LDA run on tetragonal (P42/nmc) Hf0.5Zr0.5O2 with Ga on 9.38% of the cation sites and P on 9.38% of the cation sites, stress-free, one quasi-random Hf13Zr13Ga3P3O64 cell (remark: the same calculation in r2SCAN+rVV10 missed its lab check; the tetragonal cell is distorted, and is tetragonal only on average) finished: energy referenced to the monoclinic P2_1/c phase = -35.2 meV per formula unit